Computed values

Al2Ga2S7Sr2Te [Cm] (-1.2% [100] uniaxial strain) was studied in r2SCAN, where its lowest optical phonon at the zone centre (negative if imaginary) equals 49.14 cm⁻¹, its mean electronic relative permittivity equals 4.780 and its long-wavelength refractive index (mean over directions) equals 2.186. Within r2SCAN+D3(BJ), LiH2I [P21/m] (remark: doubtful) is found to have a lowest optical phonon at the zone centre (negative if imaginary) of -101.1 cm⁻¹.